[PBEsol] LaNi2SbC (space group Cmcm): Debye characteristic temperature from elastic data = 328.2 K
[HSE06] ordered Mg0.75Zn0.25Te (space group P-43m): computed band gap = 2.8 eV
[rVV10] HSbS2 (space group C2/m), (010) in-plane biaxial strain of +1.6% (remark: without LO-TO splitting): ω_max(Γ) = 2497 1/cm
[TM] NaLiCdO2 (sodium lithium cadmium oxide) (space group P3m1): mean atomic volume = 12 Å³ per atom
[PBEsol] Sr3PbTe4 (strontium lead telluride) (space group P4/mmm): harmonic mean of the directional hole effective masses = 0.207 m_0, arithmetic mean of the Voigt and Reuss shear moduli = 21.73 GPa, VRH-averaged elastic modulus E = 54.67 GPa, elastic stiffness constant C11 = 66.83 GPa, elastic stiffness constant C12 = 37.13 GPa
[optB86b-vdW] SrAg3Ga intermetallic (space group I4mm) (remark: doubtful: it includes the strain energy of another functional's geometry): formation enthalpy = -0.2 eV/atom
[SevenNet-l3i5 (machine-learned potential)] Ni5AlAs (nickel aluminum arsenide) (space group P4/mmm): bulk elastic modulus = 181 GPa
[HSE06] CdSnS2 (space group C2/m), on the lattice of PbSnS2: computed band gap = 0.8 eV